r2SCAN run on Ti2NbGe6 (titanium niobium germanide), (001)-oriented slab, film thickness ca. 14 Å, {0001} surface in the underlying hexagonal setting finished: work function = 4.10 eV
HSE06 run on orthorhombic intermetallic Pd3Bi in #51, (100) surface plane, 21.1 Å thin film finished: work function = 4.53 eV
HSEsol run on tetragonal intermetallic TiVAl2 in #123, (110) surface plane, 9.6 Å thin film finished: work function = 4.14 eV
HSE06 run on metallic silver, (311)-oriented slab, roughly 10 angstroms thick finished: work function = 4.05 eV
r2SCAN run on Ti6CuTe2 (titanium copper telluride), (10-10)-oriented slab, around 12 Å in thickness, indices relative to the ordered structure's axes, outermost Ti exchanged for V (remark: doubtful) finished: work function = 3.62 eV
r2SCAN run on cubic intermetallic MgScNiCu in #216, (110) surface plane, 4.4 Å thin film finished: work function = 3.36 eV
r2SCAN run on tetragonal LaPdSb2 (lanthanum palladium antimonide) in #129, (100) surface plane, 4.5 Å thin film finished: work function = 4.08 eV
LDA run on MgZrRh in Pnma, (001) surface, 8.2 Å film finished: work function = 3.60 eV